ωB97X-D3(BJ) run on gaseous SnCl2(NEt2)⁻, singlet, anion of: dichloro(diethylamido)tin finished: net atomic charge of tin in the Hirshfeld scheme = 0.20 e, min. signed Hirshfeld charge on one Cl atom = -0.40 e, maximum Hirshfeld atomic charge q_max(Cl) = -0.36 e, Hirshfeld charge of the diethylamido group = -0.43 e
ωB97X-D3(BJ) run on gaseous SnMe3(SiCl3)⁺, doublet, cation of: trimethyl(trichlorosilyl)tin finished: net atomic charge of tin in the Hirshfeld scheme = 0.57 e, Hirshfeld fragment charge per coordinated methyl group = 0.01 e, Hirshfeld charge on the trichlorosilyl ligand = 0.42 e, Sn Hirshfeld spin population = 0.25, Hirshfeld N_α − N_β for each methyl ligand = 0.04, Hirshfeld spin population on the trichlorosilyl ligand = 0.63
ωB97X-D3(BJ) run on gaseous SnH2(SiH3)⁻, singlet, anion of: dihydrido(silyl)tin finished: net atomic charge of tin in the Hirshfeld scheme = -0.30 e, Hirshfeld charge on each terminal H atom bonded to the central Sn = -0.17 e, silyl Hirshfeld charge = -0.36 e
ωB97X-D3(BJ) run on gaseous SnH2(OMe)⁺, singlet, cation of: dihydrido(methoxo)tin finished: net atomic charge of tin in the Hirshfeld scheme = 0.98 e, Hirshfeld charge on each terminal H atom bonded to the central Sn = 0.02 e, q_Hirshfeld(OMe) = -0.03 e